Computed values

Within r2SCAN+rVV10, a bilayer of α-In2Se3-type In2S3 (fourfold side up) on α-In2Se3-type In2S3 (fourfold side down) sliding from AbBcA BaCcB to AbBcA CbAaC stacking (at -2% biaxial strain, sites lettered from the bottom, anions in capitals) (remark: not checked against measurements; a layer's own planes slip at some shifts, so it may keep its form only by symmetry) is found to have an E_DW (shear wall, FK model) of 0.690 eV/nm, a formation energy of a tensile domain wall within the FK model of 1.300 eV/nm and a tensile domain wall width (Frenkel-Kontorova model) of 7.01 nm.